Simulation summary

Formula; Method; Remark; Thermochemical threshold energy at 0 K [eV]
electron-attachment-induced cleavage of vapor-phase SnF₄(C₂H₄) into neutral SnF₃(C₂H₄) and the atomic fluorine anion; CCSD(T)//ωB97X-D3(BJ); not checked against measurements; 1.31